gallium zinc oxide (amorphous, 1 Ga per 2 Zn), O atom (neighbours Zn at 1.97 Å (which has 4 O), Zn at 1.99 Å (4 O), Ga at 2.06 Å (5 O), Zn at 2.11 Å (5 O); 2.62 Å from the defect) at an O vacancy (charge +2; the missing O was bonded to 4 Zn; nearest metals Zn at 2.2 Å, Zn at 2.6 Å, Zn at 3.0 Å, Ga at 3.1 Å and Zn at 3.2 Å), broadening = 1 eV, energy calibrated to expt. ZnO peak by r²SCAN with half a core hole (remark: such values missed their lab check; a learned potential made the glass) => onset energy of the oxygen K-edge NEXAFS spectrum at the 0.25 Mb level 531.99 eV, E<sub>centroid</sub> (O K-edge XAS, 528–548 eV) 538.70 eV, 1st peak energy in O K-XANES (of 3 peaks) 534.3 eV, O K-edge photoabsorption peak location (no. 2 of 3) 538.4 eV, O K-edge absorption peak energy (3rd of 3 peaks) 544.1 eV
a-InGaZnO (In:Ga:Zn = 3:2:1), O atom (neighbours Zn at 1.92 Å (which has 5 O), In at 2.14 Å (5 O), In at 2.28 Å (6 O), In at 2.44 Å (5 O)), melt-quench model no. 4, without defects, 1 eV smearing, energy calibration from the experimental ZnO peak position by r²SCAN with a full core hole (remark: such values missed their lab check; a learned potential made the glass) => onset energy of the oxygen K-edge NEXAFS spectrum at the 0.25 Mb level 531.68 eV, E<sub>centroid</sub> (O K-edge XAS, 528–548 eV) 538.22 eV, 1st peak energy in O K-XANES (of 4 peaks) 534.2 eV, O K-edge photoabsorption peak location (no. 2 of 4) 536.5 eV, O K-edge absorption peak energy (3rd of 4 peaks) 540.6 eV, photon energy of the 4th of 4 absorption maxima at the oxygen K edge 544.7 eV